Calculated properties

crystal & system & functional & mean distance from Be to 3 As neighbours (for the defect's Be, 64-site cell, one k-point) [Å] & net spin moment [μB] \\
\hline
zinc-blende gallium monoarsenide & nearest-neighbor V$_\text{As}$–Be$_\text{Ga}$ pair, q = +2, C3v & r²SCAN & 2.212 & 0 \\